ZnSc4Ga2GeS12 [P2_1, monoclinic] by HSE -> theoretical band gap in the presence of spin-orbit coupling 2.72 eV